Calculations on gaseous SbF5 (name: antimony pentafluoride) with binary-encounter-Bethe (BEB) theory on Hartree-Fock orbitals with an ωB97M-V threshold (remark: not checked against measurements; its ionization threshold is unsure) yield a total electron-impact ionization cross section at 20 eV of 0.297 Å², a total electron-impact ionization cross section at 30 eV of 2.48 Å², a total electron-impact ionization cross section at 50 eV of 5.18 Å², a total electron-impact ionization cross section at 70 eV of 6.46 Å², a total electron-impact ionization cross section at 100 eV of 7.16 Å² and a total electron-impact ionization cross section at 200 eV of 6.81 Å².
Calculations on gaseous BiF5 (name: bismuth pentafluoride) with binary-encounter-Bethe (BEB) theory on Hartree-Fock orbitals with an ωB97M-V threshold (remark: not checked against measurements) yield a total electron-impact ionization cross section at 20 eV of 0.354 Å², a total electron-impact ionization cross section at 30 eV of 2.64 Å², a total electron-impact ionization cross section at 50 eV of 5.39 Å², a total electron-impact ionization cross section at 70 eV of 6.68 Å², a total electron-impact ionization cross section at 100 eV of 7.37 Å² and a total electron-impact ionization cross section at 200 eV of 6.97 Å².
With binary-encounter-Bethe (BEB) theory on Hartree-Fock orbitals with an ωB97M-V threshold, we obtain for gaseous SnF4 (name: tin tetrafluoride) (remark: not checked against measurements) a total electron-impact ionization cross section at 20 eV of 0.566 Å², a total electron-impact ionization cross section at 30 eV of 2.63 Å², a total electron-impact ionization cross section at 50 eV of 4.95 Å², a total electron-impact ionization cross section at 70 eV of 5.99 Å², a total electron-impact ionization cross section at 100 eV of 6.52 Å² and a total electron-impact ionization cross section at 200 eV of 6.07 Å².